Simulation summary

Task: estimate the r2SCAN+U result for a (100)-oriented Ti₃Ba₃O₈ surface [P1̄, No. 2] (remark: with the H2O split).
Answer: H₂O adsorption energy (ΔE_ads) at a cationic metal or metalloid center -2.31 eV and adsorption energy difference (CO minus H₂O) at a metal or metalloid cation site 0.51 eV